Calculated properties

compound & symmetry & system & functional & remark & result & observed \\
\hline
Cs$_{2}$LiTaO$_{4}$ & #29 & - & PBE0 & - & computed least direct gap 6.57 eV; density 5.44 g/cm³; energy above competing phases 39 meV/atom & - \\
NaB$_{12}$ & #225 & - & DFT-r2SCAN & - & density 2.44 g/cm³; energy above competing phases 175 meV/atom; cohesive energy 5.70 eV/atom; states at Fermi level 0.39 per eV per atom & - \\
ZnTiO$_{3}$ & #14 & - & r²SCANh & without LO-TO splitting & highest zone-center phonon 746 cm-1 & - \\
GeSi$_{8}$C$_{9}$ & #119 & temperature: 300 & DFT-r2SCAN & - & lattice thermal conductivity in its best direction at 300 K by the Boltzmann equation in r2SCAN 217.73 W/(m K); mean lattice thermal conductivity with one isotope of each element at 300 K by the Boltzmann equation in r2SCAN 233.49 W/(m K); share of the heat-carrying phonons' scattering that is by four-phonon collisions at 300 K by the Boltzmann equation in r2SCAN 1.0 %; free path beyond which half of the heat is carried at 300 K by the Boltzmann equation in r2SCAN 728.3 nm; lattice thermal conductivity along a at 300 K by the Boltzmann equation in r2SCAN 186.00 W/(m K); lattice thermal conductivity along b at 300 K by the Boltzmann equation in r2SCAN 186.00 W/(m K) & - \\
W$_{3}$O$_{8}$ & #55 & - & DFT-r2SCAN & - & density 8.18 g/cm³; energy above competing phases 23 meV/atom; cohesive energy 6.50 eV/atom; states at Fermi level 0.17 per eV per atom & - \\
half-Heusler NbFeSb & - & - & DFT-HSE06 & - & computed least direct gap 2.12 eV & - \\
TbZrSe$_{2}$ & #166 & - & DFT-r2SCAN & - & density 7.61 g/cm³; energy above competing phases 207 meV/atom; states at Fermi level 0.42 per eV per atom & - \\
BaAg$_{2}$ & #191 & - & r²SCAN+rVV10 & - & density 6.75 g/cm³; energy above competing phases -29 meV/atom; cohesive energy 3.10 eV/atom; states at Fermi level 0.33 per eV per atom & - \\
Cs$_{4}$HgGa$_{12}$Sb$_{6}$P$_{4}$ & #121 & - & r²SCAN's bands fitted to HSE06's (with spin-orbit coupling) & - & band gap of the bands used, in HSE06 with spin-orbit coupling 1.22 eV & - \\
CsCuAl$_{2}$Te$_{4}$ & #40 & - & r²SCAN+rVV10 & - & bulk modulus 20 GPa & - \\
Mg$_{6}$Be$_{24}$Se$_{25}$S$_{5}$ & #115 & - & DFT-HSE06 & - & computed least direct gap 3.32 eV & - \\
Tc$_{2}$N & #194 & - & DFT (LDA) & - & reflectance at 58.4 nm by TDDFT 28.6 %; reflectance at 30.4 nm by TDDFT 0.75 %; depth of absorption at 58.4 nm by TDDFT 4.6 nm; depth of absorption at 30.4 nm by TDDFT 14.0 nm & - \\
BaMn2Sn2 & I4/mmm & - & DFT-r2SCAN & - & density 6.04 g/cm³; energy above competing phases -19 meV/atom; cohesive energy 3.42 eV/atom; states at Fermi level 0.14 per eV per atom & - \\
LaGeSbO$_{6}$ & #149 & temperature: 300 & DFT-r2SCAN & - & lattice thermal conductivity along c at 300 K by the Boltzmann equation in r2SCAN 7.15 W/(m K); rise in the lattice thermal conductivity in r2SCAN at 300 K with one isotope of each element 0.7 % & - \\
MoO$_{3}$ & #4 & - & DFT-r2SCAN & - & formation energy -2.07 eV/atom & MoO3 (Pnma): formation enthalpy -770 kJ/mol (298 K) \\
Ti$_{2}$Sn$_{3}$O$_{10}$ & #35 & - & HSE06, of the electrons alone, at long wavelengths & - & birefringence 0.150; refractive index 2.144 & - \\